Computed values

We ran r2SCAN+D3(BJ)-ATM on monoclinic MgLiCsO2 [C2/m] (remark: doubtful: it includes the strain energy of another functional's geometry) and found that its heat of formation is -2.12 eV atom⁻¹.
When Sr2ScTaO6 [P4/mmm] is calculated with r2SCAN+D3(BJ)-ATM, the heat of formation is -3.50 eV atom⁻¹.
When Ba2CrNbSO5 [I4mm] is calculated with GGA-PBEsol (remark: not the ground state), the heat of formation is -2.44 eV atom⁻¹.
We ran HSE on orthorhombic Sn3CoMn2 [Cmmm] and found that its heat of formation is -0.07 eV atom⁻¹.